DFT results

Within binary-encounter-Bethe (BEB) theory on Hartree-Fock orbitals with an ωB97M-V threshold, gaseous GaMe3 (name: trimethylgallium (TMGa)) (remark: not checked against measurements) is found to have an electron-impact ionization rate coefficient (Maxwellian electrons, kT = 2 eV) of 3.4e-16 m³/s, an electron-impact ionization rate coefficient (Maxwellian electrons, kT = 3 eV) of 2.6e-15 m³/s, an electron-impact ionization rate coefficient (Maxwellian electrons, kT = 5 eV) of 1.7e-14 m³/s and an electron-impact ionization rate coefficient (Maxwellian electrons, kT = 10 eV) of 8.6e-14 m³/s.
gaseous BMe(NMe2) (name: (dimethylamido)(methyl)boron) was studied in binary-encounter-Bethe (BEB) theory on Hartree-Fock orbitals with an ωB97M-V threshold (remark: not checked against measurements), where its electron-impact ionization rate coefficient (Maxwellian electrons, kT = 2 eV) equals 7e-16 m³/s, its electron-impact ionization rate coefficient (Maxwellian electrons, kT = 3 eV) equals 3.7e-15 m³/s, its electron-impact ionization rate coefficient (Maxwellian electrons, kT = 5 eV) equals 1.9e-14 m³/s and its electron-impact ionization rate coefficient (Maxwellian electrons, kT = 10 eV) equals 8.9e-14 m³/s.
gaseous Y(OH)3 (name: trihydroxoyttrium) was studied in binary-encounter-Bethe (BEB) theory on Hartree-Fock orbitals with an ωB97M-V threshold (remark: not checked against measurements; Hartree-Fock's electronic state may differ from DFT's), where its electron-impact ionization rate coefficient (Maxwellian electrons, kT = 2 eV) equals 1.8e-16 m³/s, its electron-impact ionization rate coefficient (Maxwellian electrons, kT = 3 eV) equals 1.6e-15 m³/s, its electron-impact ionization rate coefficient (Maxwellian electrons, kT = 5 eV) equals 1.1e-14 m³/s and its electron-impact ionization rate coefficient (Maxwellian electrons, kT = 10 eV) equals 6.1e-14 m³/s.
gaseous AsMe2(iPr) (name: isopropyldimethylarsine) was studied in binary-encounter-Bethe (BEB) theory on Hartree-Fock orbitals with an ωB97M-V threshold (remark: not checked against measurements), where its electron-impact ionization rate coefficient (Maxwellian electrons, kT = 2 eV) equals 6.3e-16 m³/s, its electron-impact ionization rate coefficient (Maxwellian electrons, kT = 3 eV) equals 4.3e-15 m³/s, its electron-impact ionization rate coefficient (Maxwellian electrons, kT = 5 eV) equals 2.6e-14 m³/s and its electron-impact ionization rate coefficient (Maxwellian electrons, kT = 10 eV) equals 1.3e-13 m³/s.
Within binary-encounter-Bethe (BEB) theory on Hartree-Fock orbitals with an ωB97M-V threshold, gaseous SnCp2 (name: bis(cyclopentadienyl)tin) (remark: not checked against measurements) is found to have an electron-impact ionization rate coefficient (Maxwellian electrons, kT = 2 eV) of 1.7e-15 m³/s, an electron-impact ionization rate coefficient (Maxwellian electrons, kT = 3 eV) of 9.9e-15 m³/s, an electron-impact ionization rate coefficient (Maxwellian electrons, kT = 5 eV) of 4.9e-14 m³/s and an electron-impact ionization rate coefficient (Maxwellian electrons, kT = 10 eV) of 2.1e-13 m³/s.
gaseous Pd(PMe3) (name: (trimethylphosphine)palladium) was studied in binary-encounter-Bethe (BEB) theory on Hartree-Fock orbitals with an ωB97M-V threshold (remark: not checked against measurements; Hartree-Fock's electronic state may differ from DFT's), where its electron-impact ionization rate coefficient (Maxwellian electrons, kT = 2 eV) equals 1.3e-15 m³/s, its electron-impact ionization rate coefficient (Maxwellian electrons, kT = 3 eV) equals 7.1e-15 m³/s, its electron-impact ionization rate coefficient (Maxwellian electrons, kT = 5 eV) equals 3.5e-14 m³/s and its electron-impact ionization rate coefficient (Maxwellian electrons, kT = 10 eV) equals 1.5e-13 m³/s.
gaseous BeI (name: beryllium monoiodide) was studied in binary-encounter-Bethe (BEB) theory on Hartree-Fock orbitals with an ωB97M-V threshold (remark: not checked against measurements), where its electron-impact ionization rate coefficient (Maxwellian electrons, kT = 2 eV) equals 5.8e-16 m³/s, its electron-impact ionization rate coefficient (Maxwellian electrons, kT = 3 eV) equals 3.7e-15 m³/s, its electron-impact ionization rate coefficient (Maxwellian electrons, kT = 5 eV) equals 1.9e-14 m³/s and its electron-impact ionization rate coefficient (Maxwellian electrons, kT = 10 eV) equals 7.6e-14 m³/s.
gaseous GeH3 (name: germyl radical) was studied in binary-encounter-Bethe (BEB) theory on Hartree-Fock orbitals with an ωB97M-V threshold (remark: not checked against measurements), where its electron-impact ionization rate coefficient (Maxwellian electrons, kT = 2 eV) equals 2.8e-16 m³/s, its electron-impact ionization rate coefficient (Maxwellian electrons, kT = 3 eV) equals 1.8e-15 m³/s, its electron-impact ionization rate coefficient (Maxwellian electrons, kT = 5 eV) equals 1e-14 m³/s and its electron-impact ionization rate coefficient (Maxwellian electrons, kT = 10 eV) equals 4.4e-14 m³/s.
Within binary-encounter-Bethe (BEB) theory on Hartree-Fock orbitals with an ωB97M-V threshold, gaseous Rh(OH)2 (name: dihydroxorhodium) (remark: not checked against measurements; Hartree-Fock's electronic state may differ from DFT's) is found to have an electron-impact ionization rate coefficient (Maxwellian electrons, kT = 2 eV) of 1.4e-16 m³/s, an electron-impact ionization rate coefficient (Maxwellian electrons, kT = 3 eV) of 1.2e-15 m³/s, an electron-impact ionization rate coefficient (Maxwellian electrons, kT = 5 eV) of 8.8e-15 m³/s and an electron-impact ionization rate coefficient (Maxwellian electrons, kT = 10 eV) of 5e-14 m³/s.
Within binary-encounter-Bethe (BEB) theory on Hartree-Fock orbitals with an ωB97M-V threshold, gaseous AlMe(OSiMe3) (name: methyl(trimethylsiloxo)aluminium) (remark: not checked against measurements) is found to have an electron-impact ionization rate coefficient (Maxwellian electrons, kT = 2 eV) of 8.2e-16 m³/s, an electron-impact ionization rate coefficient (Maxwellian electrons, kT = 3 eV) of 4.9e-15 m³/s, an electron-impact ionization rate coefficient (Maxwellian electrons, kT = 5 eV) of 2.7e-14 m³/s and an electron-impact ionization rate coefficient (Maxwellian electrons, kT = 10 eV) of 1.4e-13 m³/s.
gaseous Ru(acac)2(CO) (name: bis(acetylacetonato)(carbonyl)ruthenium) was studied in binary-encounter-Bethe (BEB) theory on Hartree-Fock orbitals with an ωB97M-V threshold (remark: not checked against measurements; Hartree-Fock's electronic state may differ from DFT's), where its electron-impact ionization rate coefficient (Maxwellian electrons, kT = 2 eV) equals 1e-15 m³/s, its electron-impact ionization rate coefficient (Maxwellian electrons, kT = 3 eV) equals 6.7e-15 m³/s, its electron-impact ionization rate coefficient (Maxwellian electrons, kT = 5 eV) equals 4.1e-14 m³/s and its electron-impact ionization rate coefficient (Maxwellian electrons, kT = 10 eV) equals 2.2e-13 m³/s.
gaseous GeCl2(PMe3) (name: dichloro(trimethylphosphine)germanium) was studied in binary-encounter-Bethe (BEB) theory on Hartree-Fock orbitals with an ωB97M-V threshold (remark: not checked against measurements), where its electron-impact ionization rate coefficient (Maxwellian electrons, kT = 2 eV) equals 7.7e-16 m³/s, its electron-impact ionization rate coefficient (Maxwellian electrons, kT = 3 eV) equals 5.5e-15 m³/s, its electron-impact ionization rate coefficient (Maxwellian electrons, kT = 5 eV) equals 3.3e-14 m³/s and its electron-impact ionization rate coefficient (Maxwellian electrons, kT = 10 eV) equals 1.6e-13 m³/s.
Within binary-encounter-Bethe (BEB) theory on Hartree-Fock orbitals with an ωB97M-V threshold, gaseous SnCl4(SMe2) (name: tetrachloro(dimethyl sulfide)tin) (remark: not checked against measurements) is found to have an electron-impact ionization rate coefficient (Maxwellian electrons, kT = 2 eV) of 3.9e-16 m³/s, an electron-impact ionization rate coefficient (Maxwellian electrons, kT = 3 eV) of 3.8e-15 m³/s, an electron-impact ionization rate coefficient (Maxwellian electrons, kT = 5 eV) of 2.9e-14 m³/s and an electron-impact ionization rate coefficient (Maxwellian electrons, kT = 10 eV) of 1.6e-13 m³/s.
Within binary-encounter-Bethe (BEB) theory on Hartree-Fock orbitals with an ωB97M-V threshold, gaseous Ta(NtBu)H3 (name: (tert-butylimido)trihydridotantalum) (remark: not checked against measurements; Hartree-Fock's electronic state may differ from DFT's) is found to have an electron-impact ionization rate coefficient (Maxwellian electrons, kT = 2 eV) of 4.4e-16 m³/s, an electron-impact ionization rate coefficient (Maxwellian electrons, kT = 3 eV) of 3.7e-15 m³/s, an electron-impact ionization rate coefficient (Maxwellian electrons, kT = 5 eV) of 2.5e-14 m³/s and an electron-impact ionization rate coefficient (Maxwellian electrons, kT = 10 eV) of 1.3e-13 m³/s.
gaseous HfCp2Br (name: bromobis(cyclopentadienyl)hafnium) was studied in binary-encounter-Bethe (BEB) theory on Hartree-Fock orbitals with an ωB97M-V threshold (remark: not checked against measurements; Hartree-Fock's electronic state may differ from DFT's), where its electron-impact ionization rate coefficient (Maxwellian electrons, kT = 2 eV) equals 2.1e-15 m³/s, its electron-impact ionization rate coefficient (Maxwellian electrons, kT = 3 eV) equals 1.1e-14 m³/s, its electron-impact ionization rate coefficient (Maxwellian electrons, kT = 5 eV) equals 5.5e-14 m³/s and its electron-impact ionization rate coefficient (Maxwellian electrons, kT = 10 eV) equals 2.4e-13 m³/s.
gaseous CrH2 (name: chromium dihydride) was studied in binary-encounter-Bethe (BEB) theory on Hartree-Fock orbitals with an ωB97M-V threshold (remark: not checked against measurements; its ionization threshold is unsure; Hartree-Fock's electronic state may differ from DFT's), where its electron-impact ionization rate coefficient (Maxwellian electrons, kT = 2 eV) equals 4e-16 m³/s, its electron-impact ionization rate coefficient (Maxwellian electrons, kT = 3 eV) equals 2.5e-15 m³/s, its electron-impact ionization rate coefficient (Maxwellian electrons, kT = 5 eV) equals 1.2e-14 m³/s and its electron-impact ionization rate coefficient (Maxwellian electrons, kT = 10 eV) equals 5e-14 m³/s.
gaseous SeO2Cl2 (name: dichlorodioxoselenium) was studied in binary-encounter-Bethe (BEB) theory on Hartree-Fock orbitals with an ωB97M-V threshold (remark: not checked against measurements), where its electron-impact ionization rate coefficient (Maxwellian electrons, kT = 2 eV) equals 1e-16 m³/s, its electron-impact ionization rate coefficient (Maxwellian electrons, kT = 3 eV) equals 1.2e-15 m³/s, its electron-impact ionization rate coefficient (Maxwellian electrons, kT = 5 eV) equals 1e-14 m³/s and its electron-impact ionization rate coefficient (Maxwellian electrons, kT = 10 eV) equals 6.3e-14 m³/s.
Within binary-encounter-Bethe (BEB) theory on Hartree-Fock orbitals with an ωB97M-V threshold, gaseous TaHF4 (name: tetrafluorohydridotantalum) (remark: not checked against measurements; Hartree-Fock's electronic state may differ from DFT's) is found to have an electron-impact ionization rate coefficient (Maxwellian electrons, kT = 2 eV) of 2.2e-17 m³/s, an electron-impact ionization rate coefficient (Maxwellian electrons, kT = 3 eV) of 3.1e-16 m³/s, an electron-impact ionization rate coefficient (Maxwellian electrons, kT = 5 eV) of 3.5e-15 m³/s and an electron-impact ionization rate coefficient (Maxwellian electrons, kT = 10 eV) of 2.9e-14 m³/s.
gaseous nBuNH2 (name: butylamine) was studied in binary-encounter-Bethe (BEB) theory on Hartree-Fock orbitals with an ωB97M-V threshold (remark: not checked against measurements), where its electron-impact ionization rate coefficient (Maxwellian electrons, kT = 2 eV) equals 2.4e-16 m³/s, its electron-impact ionization rate coefficient (Maxwellian electrons, kT = 3 eV) equals 2e-15 m³/s, its electron-impact ionization rate coefficient (Maxwellian electrons, kT = 5 eV) equals 1.5e-14 m³/s and its electron-impact ionization rate coefficient (Maxwellian electrons, kT = 10 eV) equals 8.3e-14 m³/s.
gaseous SnMe3(iPr) (name: isopropyltrimethyltin) was studied in binary-encounter-Bethe (BEB) theory on Hartree-Fock orbitals with an ωB97M-V threshold (remark: not checked against measurements), where its electron-impact ionization rate coefficient (Maxwellian electrons, kT = 2 eV) equals 5.5e-16 m³/s, its electron-impact ionization rate coefficient (Maxwellian electrons, kT = 3 eV) equals 4.3e-15 m³/s, its electron-impact ionization rate coefficient (Maxwellian electrons, kT = 5 eV) equals 2.8e-14 m³/s and its electron-impact ionization rate coefficient (Maxwellian electrons, kT = 10 eV) equals 1.5e-13 m³/s.
Within binary-encounter-Bethe (BEB) theory on Hartree-Fock orbitals with an ωB97M-V threshold, gaseous WOCl4(C2H4) (name: tetrachloro(ethylene)oxotungsten) (remark: not checked against measurements; Hartree-Fock's electronic state may differ from DFT's) is found to have an electron-impact ionization rate coefficient (Maxwellian electrons, kT = 2 eV) of 2.6e-16 m³/s, an electron-impact ionization rate coefficient (Maxwellian electrons, kT = 3 eV) of 2.8e-15 m³/s, an electron-impact ionization rate coefficient (Maxwellian electrons, kT = 5 eV) of 2.2e-14 m³/s and an electron-impact ionization rate coefficient (Maxwellian electrons, kT = 10 eV) of 1.3e-13 m³/s.
Within binary-encounter-Bethe (BEB) theory on Hartree-Fock orbitals with an ωB97M-V threshold, gaseous Si(SiH3) (name: (silyl)silicon) (remark: not checked against measurements) is found to have an electron-impact ionization rate coefficient (Maxwellian electrons, kT = 2 eV) of 8.2e-16 m³/s, an electron-impact ionization rate coefficient (Maxwellian electrons, kT = 3 eV) of 4.5e-15 m³/s, an electron-impact ionization rate coefficient (Maxwellian electrons, kT = 5 eV) of 2.1e-14 m³/s and an electron-impact ionization rate coefficient (Maxwellian electrons, kT = 10 eV) of 8.5e-14 m³/s.
Within binary-encounter-Bethe (BEB) theory on Hartree-Fock orbitals with an ωB97M-V threshold, gaseous LaH(vinyl)2 (name: hydridodivinyllanthanum) (remark: not checked against measurements; Hartree-Fock's electronic state may differ from DFT's) is found to have an electron-impact ionization rate coefficient (Maxwellian electrons, kT = 2 eV) of 1e-15 m³/s, an electron-impact ionization rate coefficient (Maxwellian electrons, kT = 3 eV) of 6.3e-15 m³/s, an electron-impact ionization rate coefficient (Maxwellian electrons, kT = 5 eV) of 3.2e-14 m³/s and an electron-impact ionization rate coefficient (Maxwellian electrons, kT = 10 eV) of 1.4e-13 m³/s.
gaseous InCpCl2 (name: dichloro(cyclopentadienyl)indium) was studied in binary-encounter-Bethe (BEB) theory on Hartree-Fock orbitals with an ωB97M-V threshold (remark: not checked against measurements), where its electron-impact ionization rate coefficient (Maxwellian electrons, kT = 2 eV) equals 5.6e-16 m³/s, its electron-impact ionization rate coefficient (Maxwellian electrons, kT = 3 eV) equals 4.3e-15 m³/s, its electron-impact ionization rate coefficient (Maxwellian electrons, kT = 5 eV) equals 2.7e-14 m³/s and its electron-impact ionization rate coefficient (Maxwellian electrons, kT = 10 eV) equals 1.4e-13 m³/s.
gaseous RuCpEt(CO) (name: carbonyl(cyclopentadienyl)(ethyl)ruthenium) was studied in binary-encounter-Bethe (BEB) theory on Hartree-Fock orbitals with an ωB97M-V threshold (remark: not checked against measurements; Hartree-Fock's electronic state may differ from DFT's), where its electron-impact ionization rate coefficient (Maxwellian electrons, kT = 2 eV) equals 1e-15 m³/s, its electron-impact ionization rate coefficient (Maxwellian electrons, kT = 3 eV) equals 6.3e-15 m³/s, its electron-impact ionization rate coefficient (Maxwellian electrons, kT = 5 eV) equals 3.5e-14 m³/s and its electron-impact ionization rate coefficient (Maxwellian electrons, kT = 10 eV) equals 1.7e-13 m³/s.
Within binary-encounter-Bethe (BEB) theory on Hartree-Fock orbitals with an ωB97M-V threshold, gaseous Zn(dmae) (name: (2-dimethylaminoethoxo)zinc) (remark: not checked against measurements) is found to have an electron-impact ionization rate coefficient (Maxwellian electrons, kT = 2 eV) of 8.3e-16 m³/s, an electron-impact ionization rate coefficient (Maxwellian electrons, kT = 3 eV) of 4.5e-15 m³/s, an electron-impact ionization rate coefficient (Maxwellian electrons, kT = 5 eV) of 2.3e-14 m³/s and an electron-impact ionization rate coefficient (Maxwellian electrons, kT = 10 eV) of 1.1e-13 m³/s.
Within binary-encounter-Bethe (BEB) theory on Hartree-Fock orbitals with an ωB97M-V threshold, gaseous TeH(SiH3) (name: hydrido(silyl)tellurium) (remark: not checked against measurements) is found to have an electron-impact ionization rate coefficient (Maxwellian electrons, kT = 2 eV) of 6.1e-16 m³/s, an electron-impact ionization rate coefficient (Maxwellian electrons, kT = 3 eV) of 4e-15 m³/s, an electron-impact ionization rate coefficient (Maxwellian electrons, kT = 5 eV) of 2.1e-14 m³/s and an electron-impact ionization rate coefficient (Maxwellian electrons, kT = 10 eV) of 9.1e-14 m³/s.
Within binary-encounter-Bethe (BEB) theory on Hartree-Fock orbitals with an ωB97M-V threshold, gaseous TiCpF2 (name: (cyclopentadienyl)difluorotitanium) (remark: not checked against measurements; Hartree-Fock's electronic state may differ from DFT's) is found to have an electron-impact ionization rate coefficient (Maxwellian electrons, kT = 2 eV) of 5.8e-16 m³/s, an electron-impact ionization rate coefficient (Maxwellian electrons, kT = 3 eV) of 3.5e-15 m³/s, an electron-impact ionization rate coefficient (Maxwellian electrons, kT = 5 eV) of 1.9e-14 m³/s and an electron-impact ionization rate coefficient (Maxwellian electrons, kT = 10 eV) of 9.6e-14 m³/s.
Within binary-encounter-Bethe (BEB) theory on Hartree-Fock orbitals with an ωB97M-V threshold, gaseous Zn(OEt)2 (name: diethoxozinc) (remark: not checked against measurements) is found to have an electron-impact ionization rate coefficient (Maxwellian electrons, kT = 2 eV) of 2.4e-16 m³/s, an electron-impact ionization rate coefficient (Maxwellian electrons, kT = 3 eV) of 2.2e-15 m³/s, an electron-impact ionization rate coefficient (Maxwellian electrons, kT = 5 eV) of 1.6e-14 m³/s and an electron-impact ionization rate coefficient (Maxwellian electrons, kT = 10 eV) of 9.3e-14 m³/s.
Within binary-encounter-Bethe (BEB) theory on Hartree-Fock orbitals with an ωB97M-V threshold, gaseous POBr (name: bromooxophosphorus) (remark: not checked against measurements) is found to have an electron-impact ionization rate coefficient (Maxwellian electrons, kT = 2 eV) of 1.6e-16 m³/s, an electron-impact ionization rate coefficient (Maxwellian electrons, kT = 3 eV) of 1.5e-15 m³/s, an electron-impact ionization rate coefficient (Maxwellian electrons, kT = 5 eV) of 1e-14 m³/s and an electron-impact ionization rate coefficient (Maxwellian electrons, kT = 10 eV) of 5.4e-14 m³/s.
gaseous SnF(NH2) (name: amidofluorotin) was studied in binary-encounter-Bethe (BEB) theory on Hartree-Fock orbitals with an ωB97M-V threshold (remark: not checked against measurements), where its electron-impact ionization rate coefficient (Maxwellian electrons, kT = 2 eV) equals 2.2e-16 m³/s, its electron-impact ionization rate coefficient (Maxwellian electrons, kT = 3 eV) equals 1.7e-15 m³/s, its electron-impact ionization rate coefficient (Maxwellian electrons, kT = 5 eV) equals 1e-14 m³/s and its electron-impact ionization rate coefficient (Maxwellian electrons, kT = 10 eV) equals 5.1e-14 m³/s.
gaseous ZnMe(SMe) (name: (methanethiolato)(methyl)zinc) was studied in binary-encounter-Bethe (BEB) theory on Hartree-Fock orbitals with an ωB97M-V threshold (remark: not checked against measurements), where its electron-impact ionization rate coefficient (Maxwellian electrons, kT = 2 eV) equals 5.5e-16 m³/s, its electron-impact ionization rate coefficient (Maxwellian electrons, kT = 3 eV) equals 3.7e-15 m³/s, its electron-impact ionization rate coefficient (Maxwellian electrons, kT = 5 eV) equals 2.1e-14 m³/s and its electron-impact ionization rate coefficient (Maxwellian electrons, kT = 10 eV) equals 9.6e-14 m³/s.